formula; symmetry; case; method; remark; result; lab value
RuPd₂Pt₆; Immm, no. 71; -; r2SCAN; doubtful: the run may have ended in a false, metastable or unconverged electronic or spin state; net spin moment 0.00 μB/atom; -
Cs2ScAgF6; Fm-3m; -; PBEsol; -; conduction-band effective mass 0.56 m_0; -
TaNb₂VN₄; Pmm2, no. 25; under biaxial strain of +3% in the (001) plane; PET-OMAD-S+D3(BJ) (machine-learned potential); -; wavenumber of the lowest-lying optical phonon at the Brillouin zone centre (negative if imaginary) 163.2 cm-1; -
ordered CdMnS₀.₅Se₁.₅; P1, no. 1; -; r2SCAN; -; conduction-band effective mass 0.20 m_0; -
ZrCrSb; Pnma, no. 62; +0.8% [010] uniaxial strain; PBEsol+U; -; maximum site-projected spin moment 3.851 Bohr magnetons; -
Ni7Co; R-3m; -; EAM (force field); without LO-TO splitting; highest optical phonon frequency at Γ 274 cm-1; -
Nb₃Ru₅Ni₄; Pmmm, no. 47; under biaxial strain of -1% in the (100) plane; r2SCAN; -; "cell parameter a 3.839 Å; lattice constant b 3.792 Å; unit cell dimension c 10.97 Å; D_calc 10.60 g cm⁻³; average nearest-neighbor distance 2.626 Å; smallest first-neighbour distance of niobium 2.611 Å"; -
In₂GaAl₂BAs₆; P1, no. 1; Cm configuration, 50% heteroatomic pairs; PET-OMAD-S+D3(BJ) (machine-learned potential); -; E − E(Cm order, 30% unlike pairs) -0.688 meV/atom; -
HfPd₂Cu; P4/mmm, no. 123; -; LDA; -; formation enthalpy -0.51 eV/atom; -
thiourea (CH₄N₂S) phase VI; Pnma, no. 62; P = 4 GPa; DD-r²SCANH; -; calculated band-gap energy 5.18 eV; -
Ni3AgCu2Sn2; R3m; -; WC; -; DOS near EF (about ±0.2 eV) 0.479 states/eV per atom; -
Mn2B2Ge; Cmmm; -; PBEsol+DMFT; -; calculated band-gap energy 0.00 eV; -
Ti₃Cr₂C₂N₃; I4mm, no. 107; -; r²SCAN+SOC; -; "DOS near EF (about ±0.2 eV) 0.247 states/eV per atom; maximum site-projected spin moment 2.776 Bohr magnetons; maximum magnitude of the site-projected orbital moment 0.025 Bohr magnetons"; -
Au2ZnO4; Fd-3m; -; HSE06; doubtful: a missing or small moment may come from starting with too little spin, or none; calculated band-gap energy 0.00 eV; -
Ba₂PbS₃; P3̄m1, no. 164; -; SevenNet-0 (machine-learned potential); -; bulk elastic modulus 44 GPa; -
Fr2KScCl6; Fm-3m; on the lattice of Fr2KAlCl6; HSE06; -; calculated band-gap energy 5.77 eV; -
Zn3Sb2; P-3m1; -; PBEsol; -; volume 21.5 A^3/atom; -
TiIr₂; Cmcm, no. 63; -; SevenNet-0 (machine-learned potential); doubtful: it relaxed to a cell whose proportions differ from the given one's by over 8%; volume 14.7 A^3/atom; -
Ag₃InAl₂Se₆; I4̄, no. 82; P = 2 GPa; HSE06; -; calculated smallest direct gap 1.877 eV; -
C7H9NO2Se; P1; on the lattice of C7H9NO2S; r²SCAN+D3(BJ); doubtful; hole eff. mass (directional harmonic avg.) 3.373 m_0; -
HfMnRhFe; F4̄3m, no. 216; -; PBEsol; -; volume 14.1 A^3/atom; -
Ti₄Mn₃Rh; P4/mmm, no. 123; -; PBEsol; -; formation enthalpy -0.47 eV/atom; -
MnRh₂Ga₄; P4/mmm, no. 123; -; optB88-vdW; -; calculated band-gap energy 0.00 eV; -
V₂N; I4₁/amd, no. 141; -; PBEsol; -; DOS near EF (about ±0.2 eV) 0.900 states/eV per atom; -
ordered Sn₁.₅Ge₃.₅Pb; Cm, no. 8; -; PET-OMAD-S (machine-learned potential); without LO-TO splitting; highest optical phonon frequency at Γ 237 cm-1; -
Mn₃FeNi₂; P4/mmm, no. 123; -; OFR2; -; net spin moment 2.04 μB/atom; -
CaV2O6; P4/mmm; -; PBEsol; -; formation enthalpy -2.53 eV/atom; CaV2O6 (C2/m): formation enthalpy = -2335.5 kJ/mol, or -2.6895 eV/atom (298 K)
Fe₅CoRh₂; P4₂/mmc, no. 131; -; MACE-MPA-0 (machine-learned potential); -; formation enthalpy -0.03 eV/atom; -
Ba4SnGe3O12; P1; -1% biaxial strain in the (001) plane; r²SCAN0; -; calculated band-gap energy 5.72 eV; -
ordered SnS₁.₅Se₀.₅; Pm, no. 6; -; rev-vdW-DF2; -; volume 24.3 A^3/atom; -
Ba₂SrTi₃O₉; Pm, no. 6; -; PBEsol; -; "cell parameter a 3.968 Å; lattice constant b 3.936 Å; unit cell dimension c 11.90 Å; D_calc 5.807 g cm⁻³; average nearest-neighbor distance 2.068 Å; angle β between the conventional lattice vectors a and c 90.14 °"; -
Pt5NiGe3; Amm2; -; PBEsol; -; formation enthalpy -0.39 eV/atom; -